Calculated properties

Task: estimate the DFT-HSE06 result for YAuSnTe3 (Pnma).
Answer: calculated band gap 1.08 eV

Task: estimate the r²SCAN+rVV10 result for RbBr·H2O (Pmma).
Answer: shortest O–H bond length 0.98 Å, shortest H–Br bond length 2.35 Å and shortest Rb–O bond length 2.89 Å